BN [F-43m], Be on B's site next to C on N's site, charge -1, spin 1/2, about C3v symmetry, nucleus: B with 4 N at 1.56 to 1.57 Å, 2.85 Å from the atom with the most spin, mean of 3 alike / PBEsol on HSE06 geometries / isotropic ¹¹B hyperfine coupling a: -1.62 MHz / axial ¹¹B hyperfine coupling b (A∥ = a + 2b): 0.74 MHz / quadrupole coupling eQVzz/h of ¹¹B: -0.10 MHz / net spin on the atom (in its Voronoi cell): -0.001 electrons